Simulation summary

[binary-encounter-Bethe (BEB) theory on G0W0 levels//ωB97X-D3(BJ)] gaseous Cu(nacnac)(PF3), name: (N,N'-dimethyl-2,4-pentanediiminato)(trifluorophosphine)copper (remark: not checked against measurements): peak total electron-impact ionization cross section = 32.7 Å², electron energy at the peak of the ionization cross section = 87 eV
[binary-encounter-Bethe (BEB) theory on G0W0 levels//ωB97X-D3(BJ)] gaseous AlMe3, name: trimethylaluminium (TMA) (remark: this method missed its lab check): peak total electron-impact ionization cross section = 13.3 Å²
[binary-encounter-Bethe (BEB) theory on Hartree-Fock orbitals with an ωB97M-V threshold] gaseous SeI3, name: selenium triiodide (remark: this method missed its lab check): peak total electron-impact ionization cross section = 19.5 Å²
[binary-encounter-Bethe (BEB) theory on G0W0 levels//ωB97X-D3(BJ)] gaseous CoOCl, name: chlorooxocobalt (remark: not checked against measurements): peak total electron-impact ionization cross section = 8.05 Å², electron energy at the peak of the ionization cross section = 91 eV